ScCoNiP2 (space group I-4m2) | r2SCAN | mean Bader basin volume (Sc): 10.4 Å³ | mean Bader basin volume (Co): 11.1 Å³ | mean Bader basin volume (Ni): 11.1 Å³ | mean Bader basin volume (P): 15.7 Å³
Ca2NiSi (space group R3m) | r2SCAN+rVV10 | mean Bader basin volume (Ca): 26.3 Å³ | mean Bader basin volume (Ni): 23.8 Å³ | mean Bader basin volume (Si): 27.7 Å³
Rb2Ag2ZrS4 (space group C222) | r2SCAN+rVV10 | mean Bader basin volume (Rb): 28.3 Å³ | mean Bader basin volume (Ag): 22.2 Å³ | mean Bader basin volume (Zr): 13.8 Å³ | mean Bader basin volume (S): 31.9 Å³
Rb2PaF7 (space group C2/c) | r2SCAN | mean Bader basin volume (Rb): 25.3 Å³ | mean Bader basin volume (Pa): 13.8 Å³ | mean Bader basin volume (F): 14.5 Å³
MgZr5Ni6 (space group Immm) | r2SCAN | mean Bader basin volume (Mg): 6.4 Å³ | mean Bader basin volume (Zr): 14.4 Å³ | mean Bader basin volume (Ni): 19.3 Å³
LiCd4F10 (space group C2/m) | r2SCAN | mean Bader basin volume (Li): 3.1 Å³ | mean Bader basin volume (Cd): 13.6 Å³ | mean Bader basin volume (F): 12.8 Å³
Lu2Co3Ga9 (space group Cmcm) | r2SCAN | mean Bader basin volume (Lu): 14.3 Å³ | mean Bader basin volume (Co): 14.0 Å³ | mean Bader basin volume (Ga): 15.5 Å³
Tl2PdICl3 (space group Amm2) | r2SCAN+rVV10 | mean Bader basin volume (Tl): 30.5 Å³ | mean Bader basin volume (Pd): 22.1 Å³ | mean Bader basin volume (I): 43.3 Å³ | mean Bader basin volume (Cl): 28.6 Å³